Calculated properties

crystal & space group & case & method & principal ¹⁴N hyperfine value (smallest in size) [MHz] & principal ¹⁴N hyperfine value (middle in size) [MHz] & principal ¹⁴N hyperfine value (largest in size) [MHz] & core-polarization part of the isotropic ¹⁴N hyperfine coupling [MHz] \\
\hline
beta-Si$_3$N$_4$ & P6$_3$/m & N-on-Si antisite (NSi), charge +2, spin 1/2, about Cs symmetry, nucleus: N with 3 Si at 1.72 to 1.76 Å, 2.77 Å from the atom with the most spin, mean of 2 alike & HSE06 & 2.86 & 2.87 & 14.1 & -3.54 \\